Simulation summary

PBE predicts that a Mn-on-Re substitution (Mn_Re) in orthorhombic ReTa (Cmmm, #65) (1 in 16) has a lattice constant a of 3.196 Å, a lattice constant b of 4.584 Å, a lattice constant c of 4.456 Å, a mean distance from the doped site to its 8 nearest neighbours of 2.763 Å and a change in volume per atom of -0.424 %.
PBE gives an Al-on-In substitution (Al_In) in orthorhombic InScYN₃ (Imm2, #44) (1 in 5) a lattice constant a of 3.324 Å, a lattice constant b of 4.695 Å, a lattice constant c of 9.929 Å, a mean distance from the doped site to its 6 nearest neighbours of 2.294 Å and a change in volume per atom of -1.486 %.
PBE+D3(BJ) predicts that a neutral S-site vacancy (V_S) (site 4 of 4) in trigonal ZrHfS₄ (P3̄m1, #164) (36-atom cell) has a mean outward shift of the defect site's first shell of neighbours of 0.318 Å and a largest shift of a host atom of 0.338 Å.
PET-OMat-S (machine-learned potential) gives a Ti-on-Sc substitution (Ti_Sc) in trigonal Sc₂YN₃ (P3̄m1, #164) (1 in 8) a substitution energy of 0.44 eV.
PBEsol gives a Pt substitutional (Pt_Rh) in rhodium (1 in 27) a lattice constant a of 3.788 Å, a mean distance from the doped site to its 12 nearest neighbours of 2.695 Å and a change in volume per atom of 0.404 %.
PBE gives a Cd-on-Li substitution (Cd_Li) (6-fold site) in α-lithium nitride (1 in 24) (remark: doubtful: it includes the strain energy of another functional's geometry) a substitution energy of 2.24 eV.
PBEsol gives the hexagonal PdBi (112̄0) surface (P6₃/mmc, #194) (8.5 Å film) a work function of 4.38 eV.
PBE gives the (001) surface of NdO (Fm-3m) (5.0 Å film) a net moment of 1.92 μB per atom.
vdW-DF-C09 gives trigonal Pb₂SnCs₃Br₉ (P3̄m1, #164) a volume of 38.8 Å³ per atom.
PBE predicts that rhombohedral Al₃GaZn₂O₈ (R3̄m, #166) has a mean electron mass of 0.31 electron masses.
r2SCAN predicts that a neutral Ga interstitial in In2Ga3Sb5 (Cm) (30-atom cell) has a largest shift of a host atom of 0.123 Å.
MACE-MPA-0 (machine-learned potential) gives tetragonal Sn₄Sr₂PbBaO₁₂ (P4/mmm, #123) a volume of 14.1 Å³ per atom.